Calculated properties

Calculations on the CpRh(η4-C4H6)/O2 thermal ALD process for Rh on Rh(211) (doses: 10 Pa for 2 s then 100 Pa for 10 s, with 5 s purges) with a mean-field microkinetic model on r²SCAN+rVV10//rev-vdW-DF2 (worse than guessing on published processes) (remark: this model missed its lab check; every site acts as a step edge in the model; the precursor already loosens a ligand as it lands; the model has no sink for the precursor's carbon, so any that stays limits growth; crowding rests on a rough rule; saturation is unsure, as dense layers rebuild the surface; the slab's lower magnetic state isn't used; self-limited growth) yield a net Rh deposition per ALD cycle at 400 °C of 4.9 atoms/nm².